We ran VASP (PBEsol with hybrid band edges) on GaP grown in a hydrogen ambient (10^−1 bar, 900 °C, anion share 0.6) with Zn at a doping level of 10^19 cm⁻³ and given a post-growth anneal at 475 °C and found that its log10 of the hole concentration in cm⁻³ is 18.97, its common logarithm of the solubility per cubic centimeter is 19.59 and its chemical potential excess over saturation is -0.181 eV.

When 600 °C-grown Ge with 10^20.25/cm³ Ga doping is calculated with VASP (PBEsol with hybrid band edges), the log10 of the hole concentration in cm⁻³ is 20.25.